Calculated properties

monoclinic Fe3PtNi4 [C2/m, #12], -3% biaxial strain in the (010) plane / HSE06 hybrid DFT / electronic density of states near the Fermi level (within about 0.2 eV) 0.253 states/eV per atom / spin polarization near the Fermi level -24.72 % / highest spin magnetic moment among all atomic sites 3.365 μ_B